{"formula": "ordered Ge0.5Si0.5O2", "sg": "#82", "case": "under biaxial strain of -2% in the (001) plane", "xc": "CHGNet 0.3.0 (machine-learned potential)", "V/N [A^3/atom]": 15.4}
{"formula": "CO8Si3", "sg": "#156", "xc": "DFT-PBE", "remark": "doubtful: it includes the strain energy of another functional's geometry", "formation energy per atom [eV atom⁻¹]": -2.08}
{"formula": "MoN2Ta", "sg": "#44", "xc": "optB88-vdW", "formation energy per atom [eV atom⁻¹]": -1.16}
{"formula": "tantalum pentoxide", "sg": "#59", "case": "under biaxial strain of -1% in the (100) plane", "xc": "DFT-PBE", "distance from oxygen to the furthest atom in its first coordination sphere [Å]": 2.202, "out-of-plane strain ε⊥ for the (100) orientation [%]": 0.772}